Computed values

r²SCAN+U run on Ca2LaUO6 [Pc] finished: electron effective mass = 3.70 m₀
r2SCAN meta-GGA run on CaCoRhGe2 [I-4m2] finished: total magnetic moment per atom = 0.0 μB/atom
r²SCAN+U run on Mg6NiCoO8 [P4/mmm] finished: elastic stiffness C11 = 319 GPa, elastic stiffness C12 = 102 GPa, elastic stiffness C13 = 104 GPa, elastic stiffness C33 = 320 GPa, elastic stiffness C44 = 134 GPa, elastic stiffness C66 = 139 GPa
r2SCAN meta-GGA run on BaIr6Al12 [R-3m] finished: average volume per atom = 17 Å^3/atom
r²SCAN shifted to the HSE06 gap run on BaMg2CrN4 [Pmn21] finished: calculated blueshift of the absorption onset from the bandgap = 0.16 eV, lowest photon energy with direct absorption coefficient α_dir ≥ 10 μm⁻¹ = 2.96 eV, α_direct at λ = 589 nm = 0.00 per μm, η_max of an ideal 0.5 μm thick solar cell (direct transitions only) = 7.3 %
r2SCAN meta-GGA run on α-KYW2O8 finished: shear modulus μ = 45.1 GPa, Young's modulus of elasticity = 118 GPa, ν = 0.31, crystal density = 6.56 g/cm3, inverse volume compressibility = 101 GPa, universal anisotropy index (5G_V/GR + KV/KR − 6) = 0.73; vs measured: density 6.565 g/cm³ (single crystal)
r2SCAN meta-GGA run on Ca2CoZnN [P4/mmm] finished: plasma energy ħω_p = 3.50 eV, Fermi-surface rms average of vF = 4.03 ×10⁵ m/s, bulk resistivity × electron mean free path = 17.0 ×10⁻¹⁶ Ω m², ωp,min = 3.47 eV, max. plasma freq. = 3.51 eV, figure of merit ρλ along the optimal transport axis = 16.2 ×10⁻¹⁶ Ω m²
r²SCAN shifted to the HSE06 gap run on LaMg2CrH8 [P-3m1] finished: RI at 589 nm (polarization ⊥ c) = 2.84, nc(589 nm) = 2.98
r2SCAN meta-GGA run on Sc2Au4ZnAl [R-3m] finished: shear modulus μ = 17.4 GPa, Young's modulus of elasticity = 49.7 GPa, ν = 0.43, crystal density = 11.5 g/cm3, inverse volume compressibility = 124 GPa, universal anisotropy index (5G_V/GR + KV/KR − 6) = 0.63
r2SCAN meta-GGA run on Ta6WMo [I4/mmm] finished: average volume per atom = 17 Å^3/atom
r2SCAN meta-GGA run on ZrCuSn [Pnma] finished: unscreened free-carrier plasma energy ħω_p = 3.18 eV, minimum unscreened ħω_p over polarizations = 2.66 eV, ħω of the lowest plasmon = 15.59 eV, total solar absorptance of an opaque surface = 50 %, T_vis of a 10 nm film = 27 %, spectral extent of optical hyperbolicity = 0.00 eV
r2SCAN meta-GGA run on Ni2CuZn6 [P-3m1] finished: elastic stiffness C11 = 236 GPa, elastic stiffness C12 = 105 GPa, elastic stiffness C13 = 73.3 GPa, elastic stiffness C33 = 226 GPa, elastic stiffness C44 = 28.8 GPa, elastic stiffness C14 = 44.2 GPa
r²SCAN+U run on Co2Ti3P6TeO24 [R3] finished: average net Bader charge per Co atom = 1.43 e, average net Bader charge per Ti atom = 2.32 e, average net Bader charge per P atom = 3.90 e, average net Bader charge per Te atom = 2.56 e, average net Bader charge per O atom = -1.49 e
r2SCAN meta-GGA run on BaIr2 [P6/mmm] finished: closest Ir–Ir contact distance = 2.44 Å, first-neighbor distance r(Ba–Ir) = 3.50 Å
r2SCAN meta-GGA run on TlCuTiF6 [P-31c] finished: hull distance = 101 meV per atom, E_coh = 4.50 eV atom⁻¹, crystal density = 4.65 g/cm3, E_form (SOC) = -2.704 eV atom⁻¹
r2SCAN meta-GGA run on La6CoPd3 [P21/c] finished: principal EFG component Vzz at the Co site = -6.25 ×10²¹ V/m², asymmetry parameter of the electric field gradient at Co = 0.99, magnitude of CQ(Co) = 63.5 MHz, highest zero-field quadrupole resonance frequency of the Co nuclei = 12.2 MHz
r2SCAN meta-GGA run on TlPa(BO3)2 [C2/c] finished: thallium 6s occupation number per atom = 1.9, DOS-weighted average of E − E_VBM over occupied Tl 6s states = -2.08 eV, thallium 6p occupation number per atom = 0.4, DOS-weighted average of E − E_VBM over occupied Tl 6p states = -2.43 eV, protactinium 6d occupation number per atom = 1.6, DOS-weighted average of E − E_VBM over occupied Pa 6d states = -3.67 eV
r²SCAN+rVV10 run on ordered Cs1.5Na0.5Sb [C2/c] finished: calculated spin-orbit-corrected direct band-gap energy = 0.91 eV
r²SCAN+U run on MgFeSiO4 olivine finished: elastic stiffness C44 = 71.9 GPa, elastic stiffness C55 = 67.1 GPa, elastic stiffness C66 = 27.0 GPa
r²SCAN+U run on CuCrO2 [C2/m] finished: total magnetic moment per atom = 0.0 μB/atom
r2SCAN meta-GGA run on Sr3Zn3Si2 [Cmcm] finished: interband contribution to ε2 at 3 eV = 8.9, interband contribution to ε2 at 5 eV = 5.6
r2SCAN meta-GGA run on CoRuP [P4/nmm] finished: Fermi-level DOS projected onto Co 3d orbitals (per eV per Co atom) = 0.34, Fermi-level DOS projected onto Ru 4d orbitals (per eV per Ru atom) = 0.42, Fermi-level DOS projected onto P 3p orbitals (per eV per P atom) = 0.073
HSE06 hybrid DFT run on KSmSiSe4 [P21] (remark: 4f levels left out) finished: calculated energy gap = 3.0 eV
r2SCAN meta-GGA run on In2Ga4Bi [P2/m] finished: average net Bader charge per In atom = 0.09 e, average net Bader charge per Ga atom = -0.04 e, average net Bader charge per Bi atom = -0.04 e
r2SCAN meta-GGA run on Ni8B2As [C2/m] finished: density of states at the Fermi level = 0.61 per eV per atom
r2SCAN meta-GGA run on YMn2Si [R3m] finished: worst-axis ρ0λ = 132 ×10⁻¹⁶ Ω m²
r²SCAN+U run on CeMo2SbO9 [C2/c] finished: principal EFG component Vzz at the Sb site = -40.1 ×10²¹ V/m², asymmetry parameter of the electric field gradient at Sb = 0.06, magnitude of CQ(Sb) = 526 MHz, highest zero-field quadrupole resonance frequency of the Sb nuclei = 158 MHz
r2SCAN meta-GGA run on K3YAc2O6 [C2/m] finished: me* at 13° from [101] = 0.45 m₀, electron effective mass along [010] = 0.47 m₀, me* at 12° from [10−1] = 0.48 m₀
r2SCAN meta-GGA run on CaNiPtSi2 [I-4m2] finished: real relative permittivity (n² − k²) at 633 nm = -4.9, absorptive part ε2 of the complex permittivity for 633 nm light = 8.6
r²SCAN+rVV10 run on Li2ScNpTe4 [P2/m] finished: DOS-weighted average of E − E_VBM over occupied Te 5s states = -11.16 eV, tellurium 5p occupation number per atom = 4.7, DOS-weighted average of E − E_VBM over occupied Te 5p states = -2.79 eV
r²SCAN+rVV10 run on KCeVS4 [P21/m] finished: mean energy of the filled vanadium 3d states measured from the Fermi level = -3.09 eV, sulfur 3p occupation number per atom = 4.7, mean energy of the filled sulfur 3p states measured from the Fermi level = -3.30 eV
r²SCAN+rVV10 run on Ba4GaI2Br [P2/m] finished: intensity reflection coefficient at 450 nm = 17 %, intensity reflection coefficient at 550 nm = 21 %, intensity reflection coefficient at 633 nm = 24 %, intensity reflection coefficient at 650 nm = 26 %